Simulation summary

PBEsol gives a Mn-for-Ge substitution in chalcopyrite zinc germanium diarsenide (1 in 8) a net spin magnetic moment per cell of 3 μB and a maximum local spin moment of 3.012 μB.
r2SCAN predicts that an Ag-for-Mg substitution (site 2 of 3) in ordered Mg0.5Zn0.5O (P3m1, trigonal) (1 in 9) has a net spin magnetic moment per cell of 1 μB and a maximum local spin moment of 0.380 μB.
r²SCAN+rVV10 predicts that a neutral native Pb interstitial in Ba3Ti2PbO9 (Amm2, orthorhombic) (30-atom cell) (remark: doubtful: the moment doesn't fit the electron count, so bands are partly filled on this k-mesh) has a net spin magnetic moment per cell of 0.889 μB and a maximum local spin moment of 0.132 μB.
PBEsol gives Ti substituting for Zn in ZnAl2O4 spinel (Fd-3m) (1 in 8) (remark: doubtful: the moment doesn't fit the electron count, so bands are partly filled on this k-mesh) a net spin magnetic moment per cell of 1.894 μB and a maximum local spin moment of 1.220 μB.
PBEsol gives a neutral vacant Al site (site 1 of 2) in Ga4Al3As7 (C2, monoclinic) (28-atom cell) (remark: doubtful: the moment doesn't fit the electron count, so bands are partly filled on this k-mesh) a net spin magnetic moment per cell of 0.510 μB and a maximum local spin moment of 0.058 μB.
LDA predicts that Ga substituting for Si (site 1 of 4) in TiSi2C3 (Cm) (1 in 16) has a net spin magnetic moment per cell of 1 μB and a maximum local spin moment of 0.251 μB.
r2SCAN predicts that a vanadium-for-Si substitution in Cs2CoSiO4 (Cmc21, orthorhombic) (1 in 4) has a net spin magnetic moment per cell of 11 μB and a maximum local spin moment of 2.483 μB.
HSE06 gives a Ta-for-Zn substitution in zinc telluride (P6422, hexagonal) (1 in 12) (remark: doubtful: two programs disagree under PBEsol) a net spin magnetic moment per cell of 3 μB and a maximum local spin moment of 1.839 μB.